First-principles data

InGa₃Se₃S (No. 160), Cd replacing Ga (CdGa) (next to 1 Ga and 3 S), 1 in every 12 substituted by HSE06+D3(BJ) (remark: doubtful: it includes the strain energy of another functional's geometry) -> substitution energy 1.2 eV
Sr2Ir3AuGa4 (C222), Al substituting for Ga (site 1 of 3), 1 in 12 by hybrid DFT (HSE06) (remark: doubtful: it includes the strain energy of another functional's geometry) -> substitution energy -0.4 eV
PtPd4Bi (C2/m), Pb substituting for Bi, 1 in 6 by optB88-vdW (remark: doubtful: it includes the strain energy of another functional's geometry) -> substitution energy -0.2 eV
Y₂BiO₂ (No. 139), N replacing O (NO), 1 in every 10 substituted by r²SCAN+D3(BJ)-ATM -> substitution energy 4.3 eV
CaPtIn₅ (No. 123), Ag replacing In (AgIn) (11-fold site), 1 in every 20 substituted by hybrid DFT (HSE06) -> substitution energy 0.2 eV
VNi2Zn (P4/mmm), Al substituting for Zn, 1 in 8 by AM05 (remark: doubtful: it includes the strain energy of another functional's geometry) -> substitution energy -0.6 eV
HfNi₂ZnAl₄ (No. 139), W replacing Hf (WHf), 1 in every 4 substituted by hybrid DFT (HSE06) -> substitution energy 1.2 eV
ZrTiSe₄ (No. 10), Al replacing Zr (AlZr), 1 in every 4 substituted by PET-OMat-S (machine-learned potential) (remark: doubtful: it includes the strain energy of another functional's geometry) -> substitution energy 2.5 eV
In₂Si₂O₇ (No. 12), B replacing Si (BSi), 1 in every 8 substituted by r²SCAN+rVV10 -> substitution energy 4.3 eV
SO3 (P21/c), Se substituting for O (site 2 of 3), 1 in 24 by DFT (LDA) (remark: doubtful: it includes the strain energy of another functional's geometry) -> substitution energy 3.5 eV
pyrite-type RuO₂, Si replacing Ru (SiRu), 1 in every 8 substituted by r²SCAN+SOC (remark: doubtful: it includes the strain energy of another functional's geometry) -> substitution energy -2.8 eV
LaYRu₂Zn (No. 8), Hf replacing Y (HfY), 1 in every 6 substituted by hybrid DFT (HSE06) -> substitution energy 0.2 eV
Mg₂AgAlTe₄ (No. 121), Ti replacing Al (TiAl), 1 in every 5 substituted by SCAN+rVV10 (remark: doubtful: it includes the strain energy of another functional's geometry) -> substitution energy 0.3 eV
MgScZnIn (No. 216), Li replacing Mg (LiMg), 1 in every 8 substituted by DFT (r2SCAN) -> substitution energy -0.4 eV
Cu3Au-type Ni₃Sn, Pb replacing Sn (PbSn), 1 in every 8 substituted by DFT (r2SCAN) -> substitution energy 1.2 eV
Ga₃P₂As (No. 156), Si replacing Ga (SiGa) (site 4 of 6), 1 in every 18 substituted by DFT (PBEsol) -> substitution energy 1.3 eV